When the band of the O-H stretch of weakly hydrogen-bonded OH bonded to Si (the lower in wavenumber of 2 such; one mode per cell) at the reacting site before the step Ga-O-H* + HfCl4 → Ga-O-HfCl3* + HCl (earlier: GaMe3 binds at O-H and loses Me as CH4, then H2O replaces the grafted group's Me with OH, releasing CH4 (twice)) on α-cristobalite SiO2(101) with 4.9 single silanols per nm² (1.6 nm² cell) is calculated with rev-vdW-DF2 (remark: not checked against measurements), the integrated IR absorption intensity per cell, polarised along the surface normal is 16 km/mol.